DFT results

r2SCAN gives substitutional As on the Al site in α-Al₂O₃ (R3̄c) (in the q = -2 charge state) an average net Bader charge of 3 oxygen atoms at a distance of 4.7 Å from the defect centre of -1.67 e. PBEsol on rescaled r2SCAN geometries gives the Ru_Cu-C_i pair in Cu (Fm3̄m) (108-site supercell, pair separation 3.10 Å, 3 common host neighbors, C coordinated by 6 Cu) (remark: not checked against measurements; may not be converged with the k-mesh) an E_b (positive if bound) of -0.026 eV. DD-PBE0 gives N on O's site in amorphous In-Zn oxide (In:Zn = 1:3) (mean over sites, Fermi level at the conduction band minimum, against ½N2 and ½O2) (remark: a learned potential made the glass; not checked against measurements, and a related check on crystals missed; a single hole may be bound too weakly) a charged-state formation energy (q = 0) of 4.71 eV. LDA gives perovskite (BaTiO₃)_8 containing 3 substitutional Ca at Ba positions (zero-stress SQS, single configuration, sp. gr. Pmm2, pseudocubic c ≥ b ≥ a) (remark: not checked against measurements) a unit-cell dimension a of 3.868 Å, a lattice constant b of 3.872 Å, a length of lattice vector c of 3.976 Å and a unit-cell volume per formula unit (V/Z) of 59.55 Å3. B3LYP-D4/C-PCM with no outer waters predicts that aqueous [V(NH3)(H2O)5]³⁺ (octahedral, triplet) has a length of the V–ammine bond of 2.099 Å, a r_min(V–O_water) of 2.008 Å and a maximum V–O(water) bond length of 2.065 Å. r2SCAN-D4//ωB97X-D3(BJ) gives the reaction AlCl(NCO)(g) + e⁻ → Al(NCO)⁺(g) + Cl⁻(g) + e⁻ (remark: not checked against measurements) a thermochemical threshold E_th(0 K) of 8.67 eV. r2SCAN predicts that an In atom (with a share of the trapped electrons; neighbours O at 2.11, 2.13 and 2.21 Å; nearest metal In at 2.93 Å; 2.74 Å from the defect) at interstitial H (charge -1; as a hydroxyl; nearest metals Ga at 2.5 Å, Ga at 2.6 Å, In at 2.7 Å, In at 2.7 Å and In at 2.8 Å) in amorphous In-Ga-Zn-O (In:Ga:Zn = 2:1:1) (remark: a learned potential made the glass; metals trap two of the electrons, and in HSE06 such forms are almost never as stable as charge +1; includes a lasting rearrangement of the glass) has an excess s-electron population in the atomic sphere over that of the same atom in the absence of the defect of 0.13. detailed balance with unit sticking on RPBE//rev-vdW-DF2 gives SiH3N(C(CH3)(NCH3))(CH3) adsorbed on Co/Si-terminated CoSi(100) (remark: the same calculation in rev-vdW-DF2 missed its lab check on binding energies; some starts fell apart, so it may be short-lived) a log10 of the thermal desorption rate constant k_des in s⁻¹ at 200 °C of 10.1, a log10 of the thermal desorption rate constant k_des in s⁻¹ at 300 °C of 11.9 and a log10 of the thermal desorption rate constant k_des in s⁻¹ at 400 °C of 13.1. LAK ΔSCF on r2SCAN geometries predicts that an O atom (neighbours Ga at 1.87 Å (which has 4 O), Ga at 1.91 Å (5 O), In at 2.14 Å (4 O); 3.65 Å from the defect) at an O vacancy (charge 0; the missing O was bonded to 2 In and 2 Zn; nearest metals In at 2.1 Å, In at 2.1 Å, Zn at 2.5 Å, Zn at 2.6 Å and Ga at 3.7 Å) in InGaZnO₄ in a low-density amorphous state at 5.24 g/cm³ (remark: not checked against measurements; a learned potential made the glass; includes a lasting rearrangement of the glass) has an oxygen 1s core-level binding energy minus its mean value in the film without defects of -0.52 eV. optB88-vdW//rev-vdW-DF2 gives *CH₃O → *HCHO + *H on TaSi₂(101̄2) (Si-terminated) (remark: not checked against measurements; the surface itself rearranges) a reaction energy relative to isolated adsorbed species, without coadsorbate interactions of 0.19 eV. r2SCAN + Kubo-Greenwood on PBEsol geometries predicts that random vacancies on the C sublattice of TiC (Fm3̄m) (12.0 defects per 100 lattice sites, i.e. 24% of the C sublattice, static lattice, directionally averaged) (remark: not checked against measurements) has a residual resistivity ρ_0 of 210 micro-ohm cm and a residual resistivity per unit defect concentration of 17 μΩ cm per % of sites. r2SCAN + SOC gives fcc Ag (remark: not checked against measurements) a G/A (ballistic) across (001) of 0.856 ×10¹⁵ S/m², a G/A (ballistic) across (110) of 0.907 ×10¹⁵ S/m², a G/A (ballistic) across (111) of 0.865 ×10¹⁵ S/m² and an average Sharvin conductance per unit area over all plane orientations of 0.881 ×10¹⁵ S/m². LC-ωPBE-D3(BJ)/SMD//B3LYP-D4 predicts that the NH₃-assisted Si-O hydrolysis step in aqueous etching of SiO₂ (modeled by the Si(OH)₂F-OSiH₃ cluster) (3 additional explicit water molecules, 1 M etchant, associative mechanism) (remark: this method missed its lab check) has an effective activation Gibbs energy at 25 °C (maximum rise above the lowest preceding minimum, reactants included) of 45.6 kJ/mol and a log10 of the Eyring rate constant per bond (s⁻¹) at 25 °C and 1 M etchant of 4.8. RPBE on rescaled r2SCAN geometries predicts that the F_Al–H_i pair (with F off-center) in Al (Fm3̄m) (108-atom host supercell, solutes separated by 2.19 Å, 2 host atoms adjacent to both, 3 aluminum atoms around F and 4 around H) (remark: not checked against measurements; takes r2SCAN's k-mesh correction, which is too large for this functional; may include binding to the vacancy beside F; the interaction reaches far, so further shells and periodic images may matter) has an E_b (positive if bound) of 0.107 eV. r2SCAN+rVV10 predicts that an inhibitor layer of butylamine (bound by BuNH2 → C4H10N* + ½ H2) on bare Ru(0001) (1.57 nm² cell) (remark: this method missed its lab check on layers' densities and losses) has a saturation coverage θ_sat (filled until no sites remain or further molecules gain over 1.1 eV less than the first) of 2.5 molecules per nm². r2SCAN gives the Σ21 (111) twist grain boundary in diamond-cubic Si (remark: not checked against measurements) a specific grain boundary energy of 0.607 J/m2 and a grain-boundary free volume per unit area of 0.16 Å. scalar-relativistic MP2 gives a two-atom system of uncharged Li and Au in free space (spin-polarized (unrestricted), lowest state found) (remark: unlike r2SCAN's) a N_α − N_β at R = 0.3 Å of 0.00. r2SCAN on r2SCAN+rVV10 geometries gives an N atom (bonded to 2 C and Ta; N-C 1.46 Å, N-Ta 2.04 Å; one of 3 alike) of intact adsorbed Ta(NMe2)5 on bare CoSi₂(111) slab whose topmost trilayer is Si–Co–Si (surface coverage 0.91 nm⁻²) (remark: at best metastable, as a reacted form is lower) a ground-state q_Bader(N) of -1.24 e and a CLS_max − CLS_min for N 1s over like atoms (initial state) of 0.33 eV. r2SCAN+rVV10 predicts that the reaction Hf(MeCp)2Me(OMe) → Hf(MeCp)2(OMe)* + Me* (Hf(MeCp)2Me(OMe) = methoxo(methyl)bis(methylcyclopentadienyl)hafnium) on TiN(100) (clean surface) (1.16 nm² of surface per supercell) (remark: crowded by its periodic images) has a Hf–C separation at the saddle point for the bond that breaks of 3.99 Å, a lower bound on ν_imag of the transition state of 232 cm-1 and a ZPE contribution to the energy of the transition state measured from the separated reactants of 0.01 eV. HSE06 on r2SCAN geometries gives In₂O₃ (Ia-3) doped with germanium to 9.5×10²⁰ cm⁻³ (3.12% of the indium sites) (dopants: neutral and periodic, site neighbors: 6 O, lattice: undoped r2SCAN, site symmetry: -3, SOC: off) (remark: not checked against measurements; another form is close in energy, and other methods may prefer it) a v_doped/v_undoped (band velocity at the Fermi surface, supercell folding corrected) of 1.01, a Bloch character of the unfolded band at the Fermi energy of 97 %, a contribution of germanium orbitals to the band on the Fermi surface (FS) of 2.5 % and a projected weight of the undoped band on the atom to be replaced, at the Fermi surface of 1.7 %. ωB97X-D3(BJ) gives gaseous iPr⁻ (singlet, anion of: isopropyl radical) (remark: more diffuse functions might bind the anion more; the ion is at best metastable) a Hirshfeld group charge of each CH₃ of -0.25 e and a net charge on the CH group from Hirshfeld population analysis of -0.50 e. ωB97M-V//r2SCAN+rVV10 gives the reaction Hf(MeCp)2Me(OMe) → Hf(MeCp)2(OMe)* + Me* (Hf(MeCp)2Me(OMe) = methoxo(methyl)bis(methylcyclopentadienyl)hafnium) on OH-terminated amorphous HfO₂ (6.7 OH nm⁻²) (1.19 nm² of surface per supercell) (remark: r2SCAN+rVV10 missed its lab check on barriers; a lower path may exist; one patch of a glass that a learned potential made; other bonds change too) an energy barrier with respect to the adsorbed state of 1.71 eV and an apparent barrier (transition state vs. separated reactants) of 0.05 eV. rev-vdW-DF2 gives the Si-terminated C49-TiSi₂(021) slab (cell edges a < c < b) with adsorbed C₆H₆ a ΔE_ZPE upon adsorption of 0.02 eV, a total net Bader charge summed over the adsorbate atoms of 0.03 e, a ΔWF on adsorption, 1.36 nm² per adsorbate of -0.30 eV and a largest harmonic frequency of the adsorbed species of 3098 cm-1. r2SCAN+rVV10 gives wurtzite Al₀.₇₅Sc₀.₂₅N doped with 2.08% La on the cation sites (cell and ions relaxed to zero stress, single Al₃₅Sc₁₂LaN₄₈ SQS cell) a density (ρ) of 3.483 g/cc, an effective frequency of polar phonons polarized perpendicular to c of 606 cm-1 and a c-axis effective polar phonon wavenumber of 500 cm-1. r2SCAN-D4//ωB97X-D3(BJ) predicts that the gas-phase dissociative ionization e⁻ + GeMe3(NHtBu) → GeMe2(NHtBu) + CH3⁺ + 2 e⁻ (remark: not checked against measurements) has a thermochemical threshold E_th(0 K) of 13.13 eV. r2SCAN gives an In atom (bonded to 5 O; to 6 O without the defect; 2.45 Å from the defect) at an O vacancy (charge +2; the missing O was bonded to 2 In and 1 Zn; nearest metals Zn at 2.1 Å, In at 2.4 Å, In at 2.4 Å, Zn at 3.0 Å and In at 3.3 Å) in amorphous In-Ga-Zn-O (In:Ga:Zn = 5:1:6) (remark: not checked against measurements; a learned potential made the glass; includes a lasting rearrangement of the glass; without the cell's charged background, about 0.2 eV higher per unit of positive charge; with the core hole its sign may differ) an initial-state ΔBE(In 1s) vs. the In mean in the defect-free film of 0.27 eV and an initial-state In 1s core-level binding energy shift relative to the same atom in the defect-free structure of 0.25 eV. harmonic transition-state theory on optB88-vdW//rev-vdW-DF2 gives the reaction Rh(acac)(CO)2* → Rh(CO)2* + acac* on Rh(111) precovered with 5.1 O per nm² (1.57 nm² cell, acac: acetylacetonate) (remark: the same calculation in rev-vdW-DF2 missed its lab check on clean surfaces' barriers; the barrier may be too high, as the path starts above the reactants' lowest state; may be too fast, as any rise to the separated fragments isn't counted) a log10 of the forward rate constant in s⁻¹ at 200 °C of -0.3, a log10 of the forward rate constant in s⁻¹ at 300 °C of 2.2, a log10 of the forward rate constant in s⁻¹ at 400 °C of 4.0 and a log10 of the probability of reaction per impinging gas molecule at 300 °C, provided the layer does not block it of 0.0. HSE06 on r2SCAN geometries gives an O atom (bonded to 3 In at 2.06 to 2.14 Å) in amorphous In-Ga-Zn-O (In:Ga:Zn = 3:1:2) (non-defective cell, melt-quench realization 1) (remark: such values missed their lab check; a learned potential made the glass) a NQCC C_Q for ¹⁷O of 5.15 MHz. HISS predicts that Ru on Al's site in wurtzite AlN (P63mc) (net spin 1 μB at charge 0 and 2 μB at charge -1) (remark: the spin is unsure; such values missed their lab check) has a vertical photoluminescence energy for electron capture at charge 0 of 2.00 eV, a Franck-Condon photoionization energy for electron release from charge -1 of 3.59 eV, a vertical emission energy for radiative capture of a hole by the defect in charge state -1 of 3.02 eV and a vertical excitation energy from the VBM to the defect level, initial charge state 0 of 4.62 eV. scalar-relativistic r2SCAN predicts that a two-atom system of uncharged Br and In in free space (state: lowest found, energy reference: free atoms) (remark: not checked against measurements) has a pair interaction energy at an interatomic distance of 0.7 Å of 849.3 eV, a pair interaction energy at an interatomic distance of 0.8 Å of 520.0 eV, a pair interaction energy at an interatomic distance of 0.9 Å of 317.4 eV, a pair interaction energy at an interatomic distance of 1 Å of 196.9 eV, a pair interaction energy at an interatomic distance of 1.1 Å of 125.1 eV and a pair interaction energy at an interatomic distance of 1.2 Å of 81.12 eV. HSE06 on r2SCAN geometries gives a Ga atom (bonded to 5 O; 3.98 Å from the defect) at interstitial H (charge +1; as a hydroxyl; nearest metals Ga at 2.4 Å, In at 2.7 Å, Ga at 3.0 Å, Ga at 3.0 Å and In at 3.1 Å) in amorphous In-Ga oxide (In:Ga = 1:1) (remark: such values missed their lab check; a learned potential made the glass) a nuclear quadrupole coupling constant C_Q of ⁷¹Ga of 16.2 MHz. HSE06 gives C on Te's site in rhombohedral Bi2Te3 (R-3m) (on the 6c site with 3 Bi + 2 Te neighbours at a mean 3.36 Å) (remark: may be too deep; this method missed its lab check on levels) a ZPL (e⁻ capture at q = -1) of 0.50 eV, a relaxation energy for electron capture in charge state -1 of 0.36 eV, a mean energy of the phonons coupled to electron capture by a center of charge -1 of 14 meV, a lower bound on the Huang–Rhys factor S for electron capture in charge state -1 of 26.1 and a classical activation energy for non-radiative electron capture by a centre of charge -1 of 0.01 eV.